CuAl4 (C2/m, no. 12), (001) slab, film 11.9 angstroms in thickness by DFT-r2SCAN => density of states within about 0.2 eV of the Fermi level 0.374 states/eV per atom
SrPb2Sn3O6, freestanding sheet by DFT-PBE => mean distance to the nearest neighbour 2.295 Å, height between the outermost atoms 2.308 Å, lattice constant a 5.675 Å, lattice constant b 17.02 Å, mean distance from Pb to its 4 nearest neighbours 2.309 Å, mean distance from Sr to its 4 nearest neighbours 2.365 Å